crystal  case  method  remark  closest N(ads)–Al(surf) contact [angstrom]  closest N(ads)–Sc(surf) contact [angstrom]
atomic N adsorbed on Al/Sc-terminated Al3Sc(111) precovered with 12.1 N per nm²  1.16 nm² cell  rev-vdW-DF2  the surface itself rearranges; the layer rearranges into a lower form than its reference; the layer has a lower arrangement that the search missed; may include a further rebuilding of the surface  1.78  1.99